Simulation summary

Q: What does r²SCAN+D3(BJ) give for a nanosheet of ordered InSe₀.₇₅S₀.₂₅ (No. 12) (layer number N = 1)?
A: The electron effective mass m* is 0.21 m0.

Task: estimate the vdW-DF-cx result for Al2ClF5 (I4/mmm).
Answer: electron effective mass m* 0.48 m0

Task: estimate the rev-vdW-DF2 result for PbBi2Se4 (R-3m).
Answer: electron effective mass m* 0.13 m0

Task: estimate the PBE result for Ga5P4As (R3m).
Answer: electron effective mass m* 0.08 m0